* non-crystalline InGaZnO4 formed by cooling at 3 kelvin per picosecond, In atom (bonded to 5 O and 1 H; to 6 O without the defect; 2.04 Å from the defect) at an O vacancy holding two H (charge +2; as one H on metal and a hydroxyl; the missing O was bonded to 2 In and 1 Ga; nearest metals Ga at 1.9 Å, In at 2.0 Å, In at 2.3 Å, Ga at 3.3 Å and Zn at 3.6 Å): r²SCAN (remark: not checked against measurements; a learned potential made the glass; without the cell's charged background, about 0.2 eV higher per unit of positive charge; with the core hole its sign may differ) initial-state indium 1s core-electron binding energy minus its mean value in the film without defects 0.48 eV, defect-induced initial-state shift in the In 1s binding energy of the same atom 0.35 eV